DFT results

compound  space group  theory  single-crystal elastic constant C33 [GPa]  single-crystal elastic constant C44 [GPa]  Voigt-Reuss-Hill Poisson ratio ν_VRH  longitudinal sound speed in the polycrystalline material [km/s]  transverse wave speed c_T in a polycrystalline solid [km/s]  Debye temperature from elastic constants [K]
trigonal LaBaNaBr6  P3  PBEsol  44.43  19.28  0.302  3.203  1.705  183.5